Computed values

Ca-Ag compound CaAg2 (Imma), neutral Ag-on-Ca antisite defect (AgCa), periodic cell with 24 atoms
functional: DFT-PBEsol
density of states within about 0.4 eV of the Fermi level: 0.384 states/eV per atom

Mn5Si3-type Y5Si3, Y-site Cr (CrY) (15-fold site), substituted fraction x = 1/20
functional: DFT-HSE06
density of states within about 0.4 eV of the Fermi level: 0.409 states/eV per atom
spin polarisation near the Fermi level: 3.00 %
net spin moment of the cell: 2.922 μB
largest spin moment on one atom: 4.026 μB

Rh-Co compound RhCo4 (P-6m2), Co-site Fe (FeCo) (site 1 of 5), 12.5% Fe doping
functional: DFT-PBEsol
density of states within about 0.4 eV of the Fermi level: 1.240 states/eV per atom
spin polarisation near the Fermi level: -25.01 %
net spin moment of the cell: 14.98 μB
largest spin moment on one atom: 2.456 μB

Ru-Pt-Ni-Al compound RuPtNiAl3 (P4mm), Pt-site Pb (PbPt), substituted fraction x = 1/4
functional: DFT-HSE06
density of states within about 0.4 eV of the Fermi level: 0.278 states/eV per atom

HgSbP (P3m1), Sb-site Ge (GeSb), substituted fraction x = 1/9
functional: DFT-r2SCAN
remark: doubtful: it relaxed to a cell whose proportions differ from the given one's by over 8%
density of states within about 0.4 eV of the Fermi level: 0.268 states/eV per atom

α-molybdenum diboride, Mo-site Zr (ZrMo), 5.56% Zr doping
functional: DFT-HSE06
density of states within about 0.4 eV of the Fermi level: 0.385 states/eV per atom

LaYPS (R3m)
functional: HISS
density of states within about 0.4 eV of the Fermi level: 0.292 states/eV per atom

Mo-Co-Cu compound MoCo2Cu (I4/mmm)
functional: DFT-r2SCAN
density of states within about 0.4 eV of the Fermi level: 0.675 states/eV per atom
shear modulus (Hill average): 107.3 GPa
Young's modulus (Hill average): 282.9 GPa
elastic constant C11: 336.9 GPa
elastic constant C12: 210.7 GPa
elastic constant C13: 221.3 GPa

HfPt3Se8 (P-3m1), neutral Pt vacancy (site 2 of 2), 36-atom cell
functional: SOGGA
density of states within about 0.4 eV of the Fermi level: 0.333 states/eV per atom

Pt-Cu-Ni compound PtCu4Ni2 (P-1)
functional: N12
density of states within about 0.4 eV of the Fermi level: 0.802 states/eV per atom

MgYAu2 (P63/mmc), In substituting for Mg, 1 in 8
functional: mBEEF
density of states within about 0.4 eV of the Fermi level: 0.488 states/eV per atom

Ti3MnCo4 (Im-3m)
functional: DFT-PBEsol
density of states within about 0.4 eV of the Fermi level: 0.974 states/eV per atom
spin polarisation near the Fermi level: -2.41 %
largest spin moment on one atom: 2.958 μB
energy of mixing from TiCo and MnCo in the Pm-3m structure: -39.17 meV/atom